First-principles data

crystal, symmetry, system, method, computed offset of the lowest direct gap above the band gap [eV], conduction-band density of states mass md* on the n-type side [mₑ]
triclinic Ag3CuZnBeSi2Se7S, P1, "donors: 10, acceptors: 10, bias: 0.3", HSE06 with spin-orbit coupling, 0.01, 0.22
In2SeS, R3m, "donors: 5, acceptors: 5, bias: 0.3", HSE06 with spin-orbit coupling, 0.00, 0.19
orthorhombic Zn2GaSbSe2, Imm2, "donors: 5, acceptors: 5, bias: 0.3", HSE06 with spin-orbit coupling, 0.00, 0.13
Ag4MgBeSi2Se8, P-4, "donors: 10, acceptors: 10, bias: 0.3", HSE06 with spin-orbit coupling, 0.03, 0.21